Computed values

With RPBE, we obtain for interstitial N at the Σ5 (310)[001] symmetric tilt grain boundary in bcc Mo (one N atom per 0.31 nm² of GB area, tension normal to the GB at 0 K, lateral lattice parameters fixed, 52-site bicrystal, minimum width 5.2 Å, GB spacing 13 Å) (remark: not checked against measurements; the boundary with N gave way in part first, so it may depend much on the loading steps; too small to tell from the scatter between runs) a change in the ideal tensile strength from the clean boundary's of -8.8 %.
With DFT-r2SCAN, we obtain for the fcc Cu Σ5(210)[001] symmetric tilt grain boundary with substitutional Ag (one Ag atom per 0.14 nm² of GB area, tension normal to the GB at 0 K, lateral lattice parameters fixed, 30-site bicrystal, minimum width 3.6 Å, GB spacing 12 Å) (remark: not checked against measurements) a change in the ideal tensile strength from the clean boundary's of -18.3 %.